Calculated properties

Calculations on a neutral Pd-on-Au antisite in PdAu [R-3m] (under -0.5% of biaxial strain in the (0001) plane ({111} on the underlying cubic axes), 32-atom cell) with PBE (remark: doubtful) yield a DOS within ~0.4 eV of EF of 0.683 states/eV per atom.
With PBE, we obtain for nitrogen replacing oxygen (NO) (6-fold site) in double perovskite Sr2NiWO6 [I4/m] (site fraction 1/18) (remark: doubtful) a net μ_spin per cell of 5 μB and a largest on-site spin moment of 1.443 μB.